Computed values

| crystal | space group | theory | average net Bader charge per Cu atom [e] | average net Bader charge per Nb atom [e] | average net Bader charge per Se atom [e] |
|---|---|---|---|---|---|
| sulvanite Cu3NbSe4 | P-43m | r²SCAN | 0.35 | 1.55 | -0.65 |